A N$_{O}$-Y$_{La}$ pair in A-type lanthana (charge 0, spin 1/2, on the O site with 6 La at a mean 2.73 Å, about Cs symmetry, nucleus: La with 6 O at 2.36 to 2.72 Å and 1 N at 2.71 Å, 2.71 Å from the atom with the most spin, mean of 2 alike) was studied in r2SCAN on HSE06 geometries, where its Voronoi atomic spin population ρ equals 0.011 electrons.
Within BEEF-vdW on rev-vdW-DF2 geometries, an ordered monolayer of the carboxylic acid C11H5F17O2 (R-COOH → RCOO* + ½ H2, R = 1H,1H,2H,2H-perfluorodecyl) on adsorbate-free W(110) surface (molecular coverage 2.83 nm⁻², 1 per periodic cell) (remark: this kind of calculation missed its lab check; such changes were mostly too negative; a carboxylate has bent over, and binds through its carbon too) is found to have a work function shift ΔΦ on coating of 0.64 eV.
An O atom (bonded to 1 In and 3 Zn; 3.21 Å from the defect) at interstitial H (charge -1; as a hydroxyl; nearest metals Zn at 2.3 Å, Zn at 2.5 Å, Zn at 2.7 Å, In at 2.7 Å and In at 2.7 Å) in amorphous ternary oxide containing indium and zinc in a mole ratio of 1 to 3 was studied in LAK on r2SCAN geometries (remark: such values missed their lab check; a learned potential made the glass; it may ionize in a larger cell; metals trap two of the electrons, and in HSE06 such forms are almost never as stable as charge +1), where its ¹⁷O NMR quadrupolar coupling parameter C_Q equals -2.82 MHz.
A C atom (in C2H6ClSi; bonded to 3 H and Si; one of 2 alike) of reacted SiMe2Cl2 (split into C2H6ClSi (on O and Zr) and Cl (on Zr)) on clean m-ZrO$_2$(-111) (coverage 0.75 × 10¹⁴ cm⁻²) was studied in HSE06 ΔSCF on r2SCAN+rVV10 geometries (remark: not checked against measurements; other products may be lower), where its core-level C 1s binding-energy shift (relative to C bonded to 3 H and Si in gaseous SiMe2Cl2) equals -0.90 eV.
Within r2SCAN+rVV10, a shorted capacitor of monoclinic (P21/c) Hf0.5Zr0.5O2 (001) between N-ended TiN(111) electrodes (8 cation planes thick, ordered alloy, clamped to the polar phase's lattice, twofold axis a along the polar phase's long axis, rock-salt TiN strained to fit the film, abrupt single-domain model, at the wider of its two interfaces) (remark: not checked against measurements; an electrode reconstructed; the film reconstructed here) is found to have a number of contacts from film O to electrode Ti, normalized by interface area of 2.5 per nm², a shortest O(film)–Ti(electrode) distance of 1.77 Å, a mean separation of film O and electrode Ti atoms in contact across the interface of 1.86 Å, a number of contacts from film Hf to electrode N, normalized by interface area of 3.8 per nm², a shortest Hf(film)–N(electrode) distance of 2.14 Å and a mean separation of film Hf and electrode N atoms in contact across the interface of 2.27 Å.
Within r2SCAN+rVV10, HBr-adsorbed rutile SnO$_2$(110) (surface density 4.7 HBr nm⁻², no preadsorbed species) (lateral cell area of 1.29 nm²) (remark: sensitive to the slab's thickness) is found to have a vacuum level offset between the modified and unmodified surfaces (modified minus unmodified), referenced to the bulk-like region of the slab of -0.68 eV.
A Ga atom (bonded to 4 O; 3.71 Å from the defect) at an O vacancy (charge 0; the missing O was bonded to 2 In and 1 Ga; nearest metals Ga at 1.5 Å, In at 2.4 Å, In at 2.5 Å, Zn at 2.9 Å and Ga at 2.9 Å) in amorphous InGaZnO_x (In/Ga/Zn molar ratio 2/3/1) was studied in r2SCAN (remark: not checked against measurements; a learned potential made the glass; with the core hole its sign may differ), where its Ga 1s XPS binding energy shift (initial-state approximation) referenced to the mean of all Ga sites in the defect-free film equals -0.60 eV and its initial-state Ga 1s core-level shift (CLS) from the same atom's binding energy in the pristine structure equals -0.05 eV.
Within rev-vdW-DF2, bond scission in Ta(CH$_3$O)$_4$(NH$_2$)* to give Ta(CH$_3$O)$_3$(NH$_2$)* and CH$_3$O* on the N-terminated ε-TaN(10-11) slab is found to have a Ta-O bond length in the transition state (breaking bond) of 3.19 Å, an imaginary frequency of the transition state (magnitude, rigid slab) of 82 1/cm, a net adsorbate charge at the transition state from Bader analysis of -0.75 e and a zero-point vibrational energy correction to the forward reaction barrier of 0.00 eV.
wurtzite ZnO doped with Y (12.5% of cation sites), charge-compensated by cation vacancies (6.25% of cation sites) (stress-free, Zn$_{39}$Y$_6$O$_{48}$ SQS supercell, one configuration) was studied in r2SCAN+rVV10, where its average volume per cation equals 23.85 Å³, its axial ratio c/a equals 1.609 and its mean wurtzite u value equals 0.3772.
The reaction AlCl3 → AlCl2* + Cl* (dissociative adsorption) on clean (111) surface of Al (1.10 nm² slab cell) was studied in r2SCAN+rVV10 (remark: not checked against measurements), where its ΔE$_{ads}$ before reaction (negative if bound) equals -1.21 eV, its reaction energy ΔE, separated reactants → product equals -0.80 eV and its reaction energy relative to the separated reactants, product at the best site found equals -0.86 eV.
CF$_3$C(O)O(ads) → CF$_2$C(O)O(ads) + F(ads) on Ir(111) at an O precoverage of 5.8 nm⁻² (simulation cell of 1.03 nm² in the surface plane) was studied in r2SCAN+rVV10//rev-vdW-DF2 (remark: not checked against measurements), where its energy of reaction with all species adsorbed separately equals 0.49 eV.
the reaction Hf(NH2)Br4* → Hf(HBr)(NH)Br3* on Hf/N-terminated HfN(100) was studied in harmonic transition-state theory on rev-vdW-DF2 (remark: this method missed its lab check on barriers), where its log10 of the forward rate constant in s⁻¹ at 200 °C equals -3.2, its log10 of the forward rate constant in s⁻¹ at 300 °C equals -0.1, its log10 of the forward rate constant in s⁻¹ at 400 °C equals 2.0 and its log₁₀ of the backward rate constant k$_b$ (s⁻¹) at 300 °C equals 12.4.
Within r2SCAN on HSE06 geometries, a Pt$_{Si}$-Zn$_{Si}$ pair in silicon (charge -1, spin 1/2, about Cs symmetry, nucleus: Si with 3 Si at 2.33 to 2.35 Å and 1 Zn at 2.35 Å, 3.9 Å from the atom with the most spin) (remark: sensitive to the k-mesh) is found to have a Voronoi atomic spin population ρ of 0.057 electrons.
Within RPBE//rev-vdW-DF2, the reaction Zr(CH3CH(CH2)CH3)I3* + H* → ZrI3* + CH3CH(CH3)CH3* on Al-terminated D023-ZrAl3(110) (remark: this method puts whole depositions too far uphill) is found to have an energy of reaction with all species adsorbed separately of -0.63 eV.
Ce_Mg-doped MgZnO$_2$ (Pmc2_1, 3.12% of Mg sites, 6.6×10^20 cm^-3) (ordered alloy supercell, periodic charge-neutral doping, pristine r2SCAN lattice constants, SOC not included) was studied in TASK on r2SCAN geometries (remark: the same calculation in HSE06 missed its lab check), where its calculated E$_g$(charged) − E$_g$(neutral) for the undoped host with as many extra electrons in jellium equals -0.048 eV, its blue shift of the absorption edge of the undoped host at the same electron concentration in jellium equals 0.652 eV, its electron effective mass from the plasma frequency (undoped host in jellium, same n) equals 0.456 m₀ and its Drude plasma frequency of the pristine host with the same electron concentration and a uniform compensating background equals 1.41 eV.
Within HSE06, As$_{Al}$ in corundum (aluminum oxide) (spin-polarized, total moment 1 μB at charge state -3 and 0 μB at charge state -4, not the lowest-energy structure but a metastable one at charge state -4) (remark: one charge is never the lowest (negative U); an unsure charge correction; such values missed their lab check) is found to have an emission bandwidth at 0 K for hole capture by a center of charge -4 of 0.70 eV.
A surface Si atom (bonded to Si and 2 Ge, and to N of the adsorbate; 0.6 Å below the adsorbate-free surface's top heavy atom) beside intact adsorbed aniline on pristine Si$_{0.5}$Ge$_{0.5}$(100) with buckled dimers in a p(2×2) arrangement (coverage 0.82 × 10¹⁴ cm⁻²) was studied in HSE06 ΔSCF on r2SCAN+rVV10 geometries (remark: one random arrangement of the alloy), where its Si 2p3/2 core ionization energy (relative to the vacuum level of the surface with no adsorbate, calibrated using one experimental peak) equals 104.89 eV and its E$_B$(Si 2p3/2) − E$_B$(substrate Si 2p3/2) equals 0.67 eV.
Within r2SCAN ΔSCF on r2SCAN+rVV10 geometries, a surface Zn atom (bonded to 3 O; 1.4 Å below the adsorbate-free surface's top heavy atom) beside reacted SiH3(NiPr2) (split into C6H16NSi (on O) and H (on Zn)) on hydroxylated wurtzite ZnO(0001) (5.6 bridging OH/nm²) (coverage 0.92 × 10¹⁴ cm⁻²) (remark: its lab check passed, but had no case like this; the slab has an unscreened polarization field; the slab's own field lowers the top's lines by roughly 0.2 eV against the substrate's; other products may be lower) is found to have an E$_B$(Zn 2p3/2) − E$_B$(substrate Zn 2p3/2) of 0.87 eV and a Zn 2p3/2 initial-state shift vs. the substrate line of 0.96 eV.
Al on Si's site next to C on Si's site in α-quartz SiO2 (P3221) (in its lowest form at each charge) was studied in r2SCAN (remark: not checked against measurements), where its trace of the relaxation volume tensor for q = -1, E$_F$ at the VBM equals -15.0 Å³, its defect relaxation volume in charge state -1 at E$_F$ = E$_{CBM}$ equals -29.9 Å³, its dΔE_f/dε for (001) in-plane biaxial strain (positive in tension), q = -1, ε$_F$ = 0 at the VBM equals 51 meV/%, its strain derivative of the defect formation energy for uniaxial stress along [100] (tensile strain positive), charge state -1, E$_F$ at the VBM, minimum over defect orientations equals -15 meV/% and its strain coefficient of the formation energy (tension positive) for uniaxial loading along [100] with free lateral relaxation, most positive over orientations, charge -1, Fermi level at E$_V$ equals 52 meV/%.
An O atom (neighbours Zn at 1.86 Å (which has 4 O), In at 2.08 Å (6 O), In at 2.14 Å (4 O); 2.7 Å from the defect) at an O vacancy (charge 0; the missing O was bonded to 2 In, 1 Ga and 1 Zn; nearest metals In at 1.4 Å, Ga at 1.7 Å, In at 2.5 Å, Zn at 2.6 Å and In at 3.5 Å) in amorphous InGaZnO_x (In/Ga/Zn molar ratio 10/1/1) was studied in HSE06 ΔSCF on r2SCAN geometries (remark: not checked against measurements; a learned potential made the glass), where its O 1s core-level binding energy shift relative to the O average in the defect-free film equals -0.51 eV.
gaseous SiCl(OMe)3 (name: chlorotrimethoxysilane) was studied in binary-encounter-Bethe (BEB) theory on G0W0 levels//ωB97X-D3(BJ) (remark: not checked against measurements), where its electron energy E$_{max}$ at peak ionization cross section equals 80 eV.
A C atom (in C6H7N; bonded to 2 C and N) of reacted aniline (bonded to the surface, from which H2S came loose) on cubic (zinc-blende) ZnS(110) with a 1:1 H$_2$S:top-layer Zn ratio, one third of the H$_2$S split to SH + H (coverage 0.82 × 10¹⁴ cm⁻²) was studied in HSE06 ΔSCF on r2SCAN+rVV10 geometries (remark: not checked against measurements; the surface is metastable, as it has a lower form; other products may be lower), where its C 1s core-level shift relative to C bonded to N and 2 C in gas-phase aniline equals -0.73 eV.
Within B3LYP-D4/C-PCM, the first transition state in the aqueous oxidation of the Ge-Ge bond of GeH(GeH3)(OH)-GeH3 (a cluster model of germanium) by peracetic acid with HF (3 further explicit waters, etchant at 1 mol/L, its parts already together, multistep oxidation; at this point: Ge-O forms and H transfer) (remark: the vibrations don't confirm a saddle) is found to have a distance between the central Ge and the leaving Ge of 2.440 Å, a magnitude of the imaginary frequency ν‡ of 22 1/cm, a Ge···O distance for the bond being formed of 3.245 Å and a ∠(forming bond, bond to LG) of 69 deg.
ruthenium monosilicide (Pm-3m, cubic) ([100] compression with full transverse and shear relaxation) was studied in r2SCAN (remark: past the first instability in r2SCAN), where its ε$_{trans}$ (⊥ load, ⊥ [010]) at ε$_{axial}$ = −12% equals 3.3 %, its ε$_{trans}$ (⊥ load, ⊥ [010]) at ε$_{axial}$ = −14% equals 4.1 %, its ε$_{trans}$ (⊥ load, ⊥ [010]) at ε$_{axial}$ = −16% equals 5.9 %, its ε$_{trans}$ (⊥ load, ⊥ [010]) at ε$_{axial}$ = −17% equals 7.1 % and its ε$_{trans}$ (⊥ load, ⊥ [010]) at ε$_{axial}$ = −18% equals 8.4 %.